DFT-r2SCAN run on Au₃Ba₄ (P1̄, no. 2), La on the Ba site (5-fold site), 1 out of 20 finished: density of states within about 0.4 eV of the Fermi energy = 0.746 states/eV per atom
r2SCANh run on ordered Cd₀.₁₂₅Zn₀.₈₇₅Se₀.₁₂₅Te₀.₈₇₅ (Pm, no. 6), neutral missing Te atom (site 3 of 7), 32 atoms per supercell finished: calculated widest gap in the density of states around E_F = 1.946 eV, calculated energy of the lowest unoccupied state relative to the highest occupied state = 1.946 eV